Compound	Case	Theory	Remark	Defect level (+2/+1) above EV of a-Al2O3 [eV]
H-decorated O vacancy near the interface of amorphous Al2O3 on amorphous SiO2	depth in a-Al2O3 = 0.6 Å, relative to interface 1	HISS	one site in one model; one charge is only metastable; the glass itself may hold the carrier; the passivant doesn't stay bonded at the defect; includes a wider rearrangement of the stack; its depth differs with its charge; the same calculation in HSE06 missed its lab check	-0.75